First-principles data

DFT-r2SCAN run on PdNb in P4/nmm (remark: without LO-TO splitting) finished: highest optical phonon frequency at Γ = 228 cm⁻¹
DFT-r2SCAN run on HfCoGe2 in P4/nmm, +4.5% biaxial strain in the (110) plane (remark: without LO-TO splitting) finished: highest optical phonon frequency at Γ = 307 cm⁻¹